amorphous SiO₂ with 4.1×10¹⁴ OH/cm², reaction O-H* + SiMe3(OMe) → O-SiMe2(OMe)* + CH4 (first ligand exchange), slab model with a 1.45 nm² lateral cell by ωB97M-V//r2SCAN+rVV10 (remark: r2SCAN+rVV10 missed its lab check on barriers; a higher saddle may lie on the way; one patch of a glass that a learned potential made; the reference surface relaxed to a lower form) => activation barrier (from the adsorbed state) 2.00 eV, transition-state energy (relative to the separated reactants) 0.94 eV, reverse barrier (from the adsorbed products) 2.87 eV, overall barrier (largest rise from any state to a later one, desorption included) 2.00 eV
Si(100)-(2×1), with one H on each dimer atom, reaction Si-H* + PCl3 → Si-Cl* + PHCl2, 1.18 nm² cell by r2SCAN+rVV10 (remark: this method missed its lab check on barriers) => activation barrier (from the adsorbed state) 1.25 eV, transition-state energy (relative to the separated reactants) 0.93 eV